DFT results

1. bcc tantalum metal: GGA-PBEsol bulk modulus K 209 GPa [measured: bulk modulus 205.7 GPa (isothermal, piston-cylinder compression)]
2. In3NP2 (space group P3m1): PET-OMat-S (machine-learned potential) bulk modulus K 69 GPa
3. TiMoC2 (space group No. 123): PET-OMAD-S (machine-learned potential) bulk modulus K 278 GPa
4. Ta2Mo3CN4 (space group No. 156): PET-OMat-S (machine-learned potential) bulk modulus K 342 GPa
5. CdTiAs2 (space group No. 160): PET-OMAD-S (machine-learned potential) bulk modulus K 34 GPa
6. ordered Cd0.5Zn0.5Se (space group No. 115): PET-OMAD-S (machine-learned potential) bulk modulus K 56 GPa
7. LaMg2Ge2 (space group No. 164): PET-OMat-S (machine-learned potential) bulk modulus K 51 GPa
8. Ba2CuTeO6 (space group No. 139): GGA-PBEsol bulk modulus K 97 GPa
9. Mg4Al6O12S (space group No. 217), on the lattice of Cd4Al6O12S: SevenNet-l3i5+D3(BJ) (machine-learned potential) bulk modulus K 69 GPa
10. MgSnPAs (space group R3m): PET-MAD-S 1.6 (machine-learned potential) bulk modulus K 52 GPa
11. GeSiO2S2 (space group No. 5): GGA-PBEsol bulk modulus K 32 GPa
12. Cd3Zn3S5Se (space group No. 156): Stillinger-Weber (force field) bulk modulus K 75 GPa
13. TiO (space group Pm-3m): r2SCAN+rVV10 bulk modulus K 227 GPa
14. RbPbI2Br (space group No. 123): PET-OMat-S (machine-learned potential) bulk modulus K 16 GPa
15. Sr4SiIBr3 (space group No. 215): PET-OMat-S (machine-learned potential) bulk modulus K 21 GPa
16. BFN (space group No. 123): PET-OMat-S (machine-learned potential) bulk modulus K 139 GPa
17. SrMgTe4 (space group No. 14): PET-OMAD-S (machine-learned potential) bulk modulus K 33 GPa
18. palladium: LDA bulk modulus K 233 GPa [measured: bulk modulus 193 GPa (fcc, 298 K, from elastic constants)]
19. Hg3Sb (space group Pmmm): PET-OMat-S (machine-learned potential) bulk modulus K 31 GPa
20. SrZrN2 (space group No. 166): GGA-PBEsol bulk modulus K 163 GPa
21. Au2Pb (space group No. 227): GGA-PBE bulk modulus K 87 GPa
22. Be2PI (space group No. 156), on the lattice of Be2AsI: PET-OMat-S+D3(BJ) (machine-learned potential) bulk modulus K 27 GPa
23. rocksalt titanium monocarbide: GGA-PBEsol bulk modulus K 270 GPa [measured: bulk modulus 242 GPa (cubic, polycrystal, 293 K)]
24. YInN2 (space group No. 12), C2/m order: PET-OMat-S (machine-learned potential) bulk modulus K 147 GPa